Calculated properties

[rev-vdW-DF2 on r²SCAN+rVV10 geometries] one Ru atom on a free-standing 1H-MoS2 sheet with an isolated Mo vacancy (remark: not checked against measurements; leaving the opening costs more): ΔE‡ for passage through the sheet from the most stable site = 5.24 eV
[DFT (r2SCAN)] amorphous In-Ga-Zn oxide (In:Ga:Zn = 10:1:1), Zn atom (bonded to 4 O at 1.94 to 2.15 Å), defect-free, quenched sample 2 (remark: such values missed their lab check; a learned potential made the glass): C_Q (e²qQ/h) of ⁶⁷Zn = 37.7 MHz, η (EFG) = 0.29
[PBEsol ΔSCF on r²SCAN+rVV10 geometries] bare RuAl(110), surface Ru atom (bonded to 6 Al and 4 Ru, and to Cl of the adsorbate; level with the adsorbate-free surface's top heavy atom; one of 2 alike) beside reacted MoCl5 (split into Cl4Mo (on Al and Ru) and Cl (on Al and Ru)), coverage 1.00 per nm² (remark: its lab check passed, but had no case like this; other products may be lower): Ru 3d5/2 core-level shift with respect to the substrate line = -0.04 eV
[DFT (r2SCAN)] polar orthorhombic (Pca21) Hf0.5Zr0.5O2 with Nb on 12.5% of the cation sites and compensating vacancies on 3.12% of the cation sites, stress-free, one quasi-random Zr14Hf13Nb4O64 cell, uniform polarization reversal with oxygen crossing the cation planes, through Pbcm (remark: the same calculation in r2SCAN+rVV10 missed its lab check; real films switch at far lower fields): intrinsic coercive field from the maximum slope of the switching path, forward = 16.8 MV/cm, intrinsic coercive field from the maximum slope of the switching path, backward = 19.8 MV/cm
[PBE0-D3(BJ) on r²SCAN+rVV10 geometries] SiO2 glass, reaction Si-O + CH3OH → Si-OCH3 + H-O of one molecule with one Si-O bond, for the bond with the lowest-energy transition state found (remark: barely checked against measurements; a learned potential made the glass; probably about 0.2 eV too low, to judge by coupled cluster on molecules): barrier height from the molecule's lowest-energy configuration adjacent to the bond = 0.50 eV
[DFT (LDA)] LaAlO3 (perovskite), (001)-oriented film under -1% biaxial strain, space group I4/mcm, pseudocubic setting with a ≤ b (remark: the same calculation in r2SCAN+rVV10 missed its lab check; r2SCAN+rVV10 missed a lab check of how strain shifts anatase's soft mode): a-axis soft-mode frequency = 188 cm^-1, soft-mode frequency ω_s in the b direction = 188 cm^-1, soft-mode frequency (E ∥ c) = 194 cm^-1, Δε_soft/ε_ion along a = 0.77, relative contribution of the soft mode to the lattice dielectric constant along b = 0.77, soft-mode dielectric strength normalised to the sum over all polar phonons (E ∥ c) = 0.76
[ωB97M-V//ωB97X-D3(BJ)] gas-phase dissociation Al(iBu)3⁻ → Al(iBu)2 + iBu⁻ (remark: not checked against measurements; the ion is at best metastable): 0 K dissociation energy = 3.42 eV
[TASK on r²SCAN+rVV10 geometries] short-circuited thin-film capacitor of (001)-oriented P4mm PbTiO3 contacted by the SrO planes of two SrNbO3(001) electrodes, monodomain ferroelectric of 17 cation planes with TiO2 terminations, cubic-perovskite-type SrNbO3 epitaxially strained to it, atomically sharp interfaces (remark: the same calculation in HSE06 missed its lab check; sensitive to the k-mesh; carriers spilled into the film in r2SCAN+rVV10, so barriers and fields reflect a pinned band edge, not the interface): electron SBH at the interface on the tail side of the polarization vector = 0.00 eV, electron Schottky barrier height with polarization pointing toward the interface = -0.50 eV, hole injection barrier at the electrode from which the polarization points away = 2.42 eV, hole barrier Φ_h at the interface with positive bound polarization charge = 2.91 eV
[r²SCAN-D4//ωB97X-D3(BJ)] the gas-phase dissociative ionization e⁻ + SnCl3(NiPr2) → SnCl2(NiPr2) + Cl⁺ + 2 e⁻ (remark: not checked against measurements): thermodynamic threshold (T = 0 K) = 16.15 eV
[ωB97M-V/SMD//B3LYP-D4] aqueous cleavage of the B-N bond of B(OH)2-NHB(NH2)2 (a cluster model of boron nitride) by HF with H3O⁺, 3 more waters included explicitly, 1 mol dm⁻³ etchant with its components already associated, proceeds associatively (remark: this method missed its lab check): ΔG‡(25 °C, largest rise from reactants or any earlier minimum) = 38.8 kJ mol⁻¹, log₁₀(k_TST/s⁻¹) per bond (25 °C, [preassociated etchant] = 1 M) = 6.0
[rev-vdW-DF2] SiI4 on the Si-terminated (021) facet of TiSi2 in the C49 structure (axis convention a < c < b) (remark: this method missed its lab check; some starts fell apart, so it may be short-lived): adsorption energy, with more negative values meaning stronger binding = -0.64 eV, ΔE_form with HI, SiH4 and H2 gases as the energy reference = -3.31 eV
[LAK on r²SCAN geometries] amorphous In-Ga-Zn-O (In:Ga:Zn = 4:1:1), O atom (of a hydroxyl; neighbours Zn at 2.02 Å (which has 4 O), In at 2.25 Å (5 O), In at 2.40 Å (5 O); H at 0.992 Å; 0.99 Å from the defect) at interstitial H (charge +1; as a hydroxyl; nearest metals Zn at 2.5 Å, In at 2.6 Å, Ga at 2.6 Å, In at 2.7 Å and In at 3.0 Å) (remark: such values missed their lab check; a learned potential made the glass): ¹⁷O C_Q = -4.64 MHz, η (EFG) = 0.20
[scalar-relativistic r²SCAN] free pair of neutral arsenic and iridium atoms, lowest electronic state found, head-on collision, vs. center-of-mass energy (remark: not checked against measurements; lacks spin-orbit coupling, which matters here): minimum internuclear distance at a collision energy of 1 eV = 1.704 Å, minimum internuclear distance at a collision energy of 3 eV = 1.656 Å, minimum internuclear distance at a collision energy of 10 eV = 1.541 Å, minimum internuclear distance at a collision energy of 30 eV = 1.373 Å, minimum internuclear distance at a collision energy of 100 eV = 1.142 Å, minimum internuclear distance at a collision energy of 300 eV = 0.911 Å
[binary-encounter-Bethe (BEB) theory on Hartree-Fock orbitals with an ωB97M-V threshold] gaseous SbMe2(SMe), name: (methanethiolato)dimethylantimony (remark: not checked against measurements): maximum total electron-impact ionization cross section = 17.4 Å², E(σ_max) for electron-impact ionization = 64 eV
[DFT (r2SCAN)] diamond cubic elemental silicon in Fd-3m, Au-N pair (AuSi–NSi), charge 0, C3v symmetry, local vibrational mode: the only one, 2-fold degenerate (remark: the ground state's spin is unsure; another spin is lower in r2SCAN): harmonic vibrational frequency = 645 cm^-1, vibrational wavenumber in the harmonic approximation using a cell with 64 sites and a single k point = 630 cm^-1, ν̃_harm (¹⁴N → ¹⁵N at the defect's N) = 629 cm^-1
[DFT-PBEsol] charge-compensated Pb-doped tetragonal Hf0.5Zr0.5O2 (P42/nmc) with Pb on 6.25% of cation sites and vacancies on 3.12% of O sites, zero pressure, one Hf15Zr15Pb2O62 SQS (remark: the same calculation in r2SCAN+rVV10 missed its lab check; the tetragonal cell is distorted, and is tetragonal only on average): average clamped static dielectric constant = 29.7, smallest principal component of the clamped static dielectric tensor = 26.5, intermediate principal static dielectric constant at constant strain = 29.3, maximum principal static dielectric constant, strain-clamped = 33.2
[ωB97M-V/SMD//B3LYP-D4] the aqueous cleavage of the Si-Si bond of Si(SiH3)F2-SiH3 (a cluster model of silicon) by water (helped by F⁻), 3 further explicit waters, etchant at 1 mol/L, associative path (remark: this method missed its lab check): ΔG(separated reactants → reactant complex) at 25 °C = 18.7 kJ mol⁻¹, free energy of TS1 with respect to the isolated reactants at 25 °C (Si–O formation with 2 H transfers) = 40.0 kJ mol⁻¹, G_rel of the 1st intermediate (adduct, T = 25 °C, referenced to separated reactants) = 6.1 kJ mol⁻¹, Gibbs energy change from the separated reactants to transition state 2 (Si–Si bond scission) at 25 °C = 52.9 kJ mol⁻¹, free energy of intermediate 2, with the bond cleaved and a new group on the centre, relative to the isolated reactants at 25 °C = 41.3 kJ mol⁻¹, ΔG of the product complex vs. separated reactants (25 °C) = -103.9 kJ mol⁻¹
[hybrid DFT (HSE06)] monoclinic HfO2 in P21/c, interstitial Fe, charge +2, spin 2, about Ci symmetry, nucleus: O with 1 Fe at 1.98 Å and 3 Hf at 2.11 to 2.21 Å, 1.98 Å from the atom with the most spin, mean of 2 alike: smallest-magnitude principal value of the ¹⁷O hyperfine tensor = -6.40 MHz, oxygen-17 hyperfine interaction tensor eigenvalue with the middle absolute value = -8.47 MHz, largest-magnitude principal value of the ¹⁷O hyperfine tensor = -14.3 MHz, core contribution to the ¹⁷O Fermi contact term = 2.56 MHz
[HSE06 on r²SCAN+rVV10 geometries] polar orthorhombic Pca2₁ ZrO2 with La on an Zr site paired with a vacant O site at the 180° domain wall on (010), defect complex of charge +1 at (0, 0, 0) and (-0.25, -0.25, -0.25) in the paraelectric parent cell, 3-coordinated O site, one per 54 Å² of wall, tetragonal pattern unreversed, polar layers unshifted, oxygen staying within its cation tetrahedron as the wall advances (remark: not checked against measurements): intrinsic domain-wall motion barrier (no defect) for the same wall area = 0.041 eV
[DFT (r2SCAN)] beta-gallium sesquioxide, substitutional Pt on the Ga site (PtGa), at the Ga site with 6 O neighbors (average distance 2.00 Å), spin moment 0 μB in the +1 charge state and 1 μB in the 0 charge state (remark: such energies were too low in their lab check): vertical electron photoionization energy of the defect in charge state 0 = 1.74 eV
[r²SCAN+rVV10 with HSE06 band edges] wurtzite CdS in P63mc, Cl on S's site (remark: this method missed its lab check): most positive stable charge state = 1 e, lowest stable charge state = 0.00 e
[r²SCAN ΔSCF on r²SCAN+rVV10 geometries] pristine molybdenum (110) substrate, C atom (bonded to 3 H and N; one of 6 alike) of intact adsorbed HfCp(NMe2)3, adsorbed at a surface density of 0.89 × 10¹⁴ per cm² (remark: its lab check passed, but had no case like this): carbon 1s electron binding energy below the Fermi level after calibration against a single experimental peak = 285.69 eV
[LAK on r²SCAN geometries] GaN (space group P63mc) doped with 1.2×10²¹ cm⁻³ Mg (2.78% of the Ga sublattice), periodic charge-neutral doping, pristine r2SCAN lattice constants, SOC not included (remark: not checked against measurements): Fermi level position below the valence band maximum of the undoped host at the same hole concentration with a jellium background = 0.159 eV
[hybrid DFT (HSE06)] β-trisilicon tetranitride, C-C pair (CN–CN), charge -1, spin 1/2, on the N site with 3 Si at a mean 1.73 Å and the N site with 3 Si at a mean 1.73 Å, about C3h symmetry, nucleus: N with 3 Si at 1.73 to 1.76 Å, 2.94 Å from the atom with the most spin, mean of 6 alike (remark: this charge is never the stable one): ¹⁴N A-tensor eigenvalue of smallest magnitude = 1.33 MHz, ¹⁴N A-tensor eigenvalue of intermediate magnitude = 1.37 MHz, principal ¹⁴N hyperfine coupling constant of largest magnitude = 2.61 MHz, core-polarization contribution to the ¹⁴N isotropic hyperfine coupling constant = -0.27 MHz
[PBE0-D3(BJ)//ωB97X-D3(BJ)] gas-phase dissociative electron attachment e⁻ + HfCl3(NEt2) → HfCl3⁻ + NEt2 (remark: not checked against measurements): thermodynamic threshold (T = 0 K) = 2.91 eV
[HISS] oxygen interstitial (O_i) in low-density amorphous InGaZnO4, density 5.24 g/cc, at a site where it rests at charge 0 as a peroxide ion, with O bonded to Zn at 2.11 Å, In at 2.21 Å, and O bonded to Ga at 1.90 Å, In at 2.25 Å, Fermi level at the conduction band minimum, against ½O2 (remark: a learned potential made the glass; not checked against measurements, and a related check on crystals missed; a single hole may be bound too weakly; one site in one model): formation energy at charge -1 = -0.18 eV
[RPBE on r²SCAN geometries] C in Fd-3m, recoiling C atom, bonded to 4 C, 184-atom cell at 0 K, kicked about 3° off [110], 37° from pointing at a bonded neighbour, on a line that passes 0.1 Å from the C atom 2.5 Å ahead, one trajectory after a recoil of 61.6 eV (remark: not checked against measurements): trajectory maximum of E_pot − E_pot(perfect crystal) = 50.73 eV
[r²SCAN+rVV10] otherwise H-terminated Si(110), reaction SiH3* + H* → SiH2* + H2(g) (elimination from an adsorbed fragment; the group's H leaves with the other site's H) at two bonded surface atoms (Ge-SiH3 and Ge-H), surface supercell of 1.25 nm² (remark: not checked against measurements): best-site reaction energy, products separated = 1.53 eV
[optB88-vdW//rev-vdW-DF2] CH2CHCH2O(ads) → CHCHCH2O(ads) + H(ads) on the Co(0001) surface (remark: the same calculation in rev-vdW-DF2 missed its lab check): activation barrier relative to the adsorbed reactant = 0.63 eV
[transition-state theory on r²SCAN+rVV10 (no better than guessing on published processes)] bare Cu(111) versus methylated amorphous SiO2 (a model of SiOCH), with 2.8 Si-CH3 and 1.4 OH per nm², initial uptake of dicarbonyl(cyclopentadienyl)(ethyl)ruthenium after the inhibitor (dimethylamino)trimethylsilane (100 Pa; a layer with a one-molecule gap in each cell wherever it stays, which leaves SiOCH with none), precursor at 10 Pa (remark: this method missed its lab check on sticking probabilities; first steps on ideal surfaces, not a film's selectivity; one patch of a glass that a learned potential made; the limits are for a further step that takes 1 s or no time; the slab may have a lower form; this approach missed its lab check on selectivity; uptake on Cu(111) may be too low): minimum log10 ratio of the uptake rate on Cu(111) to that on SiOCH at 150 °C = 10.4, minimum log10 ratio of the uptake rate on Cu(111) to that on SiOCH at 250 °C = 5.3, minimum log10 ratio of the uptake rate on Cu(111) to that on SiOCH at 350 °C = 3.7, upper limit of log10(R_Cu(111)/R_SiOCH) for uptake at 150 °C = 15.0, upper limit of log10(R_Cu(111)/R_SiOCH) for uptake at 250 °C = 12.2, upper limit of log10(R_Cu(111)/R_SiOCH) for uptake at 350 °C = 10.0
[scalar-relativistic CCSD(T)] an isolated pair of neutral Ar and Pd atoms, lowest electronic state found, classical scattering by the repulsive part of the potential, by centre-of-mass energy (remark: not checked against measurements): momentum transfer cross-section σ_mt at a collision energy of 100 eV = 3.88 Å², momentum transfer cross-section σ_mt at a collision energy of 300 eV = 2.40 Å², momentum transfer cross-section σ_mt at a collision energy of 1000 eV = 1.31 Å², momentum transfer cross-section σ_mt at a collision energy of 3000 eV = 0.639 Å²
[hybrid DFT (HSE06)] oxygen vacancy near the interface between Al2O3 and Ga-terminated GaAs(001), 5.8 Å into the amorphous Al2O3 from interface 1, the upper cation-terminated (001) face of GaAs against Al2O3, total charge +1, reaction: H in the O vacancy → the vacancy + H on a nearby anion (remark: one path at one site in one model; an end point may not be fully relaxed; not checked against measurements): activation barrier in the forward direction = 2.20 eV, activation energy for the reverse reaction, E_a,r = 0.39 eV, E_FS − E_IS = 1.81 eV